{"formula": "a-InGaO (In:Ga = 1:5)", "case": "Ga atom (bonded to 4 O; 3.36 Å from the defect) at an O vacancy (charge 0; the missing O was bonded to 3 Ga; nearest metals Ga at 1.4 Å, Ga at 1.6 Å, Ga at 2.8 Å, Ga at 3.2 Å and Ga at 3.4 Å)", "xc": "LAK on r2SCAN geometries", "remark": "such values missed their lab check; a learned potential made the glass", "⁷¹Ga quadrupole coupling C_Q (eQV_zz/h) [MHz]": -14.2}